Within HISS, the tin–aluminum complex (Sn_Si–Al_Si) in c-Si (overall spin moment 1 μB when the defect charge is 0, 0 μB when it is -1) (remark: the pair isn't bound at some charges; such values missed their lab check) is found to have a relaxation energy (charge 0, from the geometry of charge -1) of 0.15 eV, a Huang Rhys factor (charge 0, from the geometry of charge -1) of 6.4, an effective phonon energy (charge 0, along the 0/-1 configuration coordinate) of 24 meV, a relaxation energy (charge -1, from the geometry of charge 0) of 0.20 eV, a Huang Rhys factor (charge -1, from the geometry of charge 0) of 6.8 and an effective phonon energy (charge -1, along the 0/-1 configuration coordinate) of 29 meV.
Within HISS, a tungsten interstitial in monoclinic HfO2 (overall spin moment 0 μB when the defect charge is 0, 1 μB when it is -1) (remark: the spin is unsure; a lower electronic state was found; from an extrapolated curve; such values missed their lab check) is found to have a relaxation energy (charge -1, from the geometry of charge 0) of 1.69 eV and a Huang Rhys factor (charge -1, from the geometry of charge 0) of 64.